Computed values

Formula, Theory, Result
"Fd-3m Ge(111) covered by I41md NbP(101), coincidence cell 3", r2SCAN+rVV10, smallest cross-interface atomic separation 2.33 angstrom; interface dipole Δ -0.254 eV
"Fm-3m MgS(100) covered by Fm-3m YB12(110), coincidence cell 2", r2SCAN+rVV10, smallest cross-interface atomic separation 1.97 angstrom; interface dipole Δ -0.131 eV
Cmcm YGe(001) on R-3m B6P(01-12), r2SCAN+rVV10, smallest cross-interface atomic separation 2.09 angstrom; interface dipole Δ -1.26 eV
P42/mnm MgF2(100) on P3121 BeF2(10-10), r2SCAN+rVV10, smallest cross-interface atomic separation 1.58 angstrom
"I-42d CuAlS2(110) covered by Fm-3m Au(111), coincidence cell 2", r2SCAN+rVV10, smallest cross-interface atomic separation 2.47 angstrom; interface dipole Δ 0.0362 eV
Fm-3m NaH(100) covered by P21/m Ta2Se3(10-1), r2SCAN+rVV10, smallest cross-interface atomic separation 1.91 angstrom; interface dipole Δ 1.93 eV
"Fd-3m C(110) covered by P42/mnm MgF2(110), coincidence cell 3", r2SCAN+rVV10, smallest cross-interface atomic separation 2.68 angstrom
P3121 GaAsO4(0001) covered by I4/mcm CuAl2(110), r2SCAN+rVV10, smallest cross-interface atomic separation 1.83 angstrom; interface dipole Δ 0.155 eV
F-43m ZnS(110) covered by Pnma Ni3B(011), r2SCAN+rVV10, smallest cross-interface atomic separation 2.14 angstrom; interface dipole Δ -0.0330 eV
"Fm-3m TiN(100) on Fm-3m Li3Sb(110), fit 2", r2SCAN+rVV10, smallest cross-interface atomic separation 1.98 angstrom; interface dipole Δ -1.13 eV
Cmcm InPO4(011) covered by P63mc GaN(11-20), r2SCAN+rVV10, smallest cross-interface atomic separation 1.94 angstrom
I-42d ZnGeP2(110) covered by I4/mmm La2BiO2(101), r2SCAN+rVV10, smallest cross-interface atomic separation 1.85 angstrom; interface dipole Δ -3.73 eV
"Fd-3m C(100) covered by Fm-3m K2O(110), coincidence cell 4", r2SCAN+rVV10, smallest cross-interface atomic separation 1.23 angstrom
P42/nmc ZrO2(100) covered by P42/mnm RuO2(100), r2SCAN+rVV10, smallest cross-interface atomic separation 1.82 angstrom; interface dipole Δ 1.09 eV
I-42d SiO2(101) covered by P63/mmc Co(0001), r2SCAN+rVV10, smallest cross-interface atomic separation 1.99 angstrom; interface dipole Δ -0.151 eV
P63/mmc Co(10-11) on P42/mnm SnO2(100), r2SCAN+rVV10, smallest cross-interface atomic separation 1.87 angstrom; interface dipole Δ -1.45 eV
Fm-3m LiF(100) covered by Fm-3m VN(100), r2SCAN+rVV10, smallest cross-interface atomic separation 2.10 angstrom; interface dipole Δ 1.70 eV
Pnma Ni2Si(100) on F-43m BAs(110), r2SCAN+rVV10, smallest cross-interface atomic separation 1.88 angstrom; interface dipole Δ -0.539 eV
Pm-3m CoAl(100) on Fm-3m CaS(100), r2SCAN+rVV10, smallest cross-interface atomic separation 2.35 angstrom; interface dipole Δ 1.49 eV
P-3m1 MgO2H2(0001) covered by Fm-3m Cu(111), r2SCAN+rVV10, smallest cross-interface atomic separation 2.20 angstrom; interface dipole Δ 1.15 eV
R-3c InF3(01-12) covered by Pnnm NiSb2(010), r2SCAN+rVV10, smallest cross-interface atomic separation 2.13 angstrom; interface dipole Δ -2.27 eV
Fm-3m TiN(100) on Fm-3m CaS(100), r2SCAN+rVV10, smallest cross-interface atomic separation 2.88 angstrom; interface dipole Δ 0.0815 eV
Fm-3m ScSb(100) on Fm-3m MgO(100), r2SCAN+rVV10, smallest cross-interface atomic separation 2.39 angstrom; interface dipole Δ 2.08 eV
P63/mmc BN(0001) covered by P63/mmc Co(0001), r2SCAN+rVV10, smallest cross-interface atomic separation 2.15 angstrom; interface dipole Δ 1.53 eV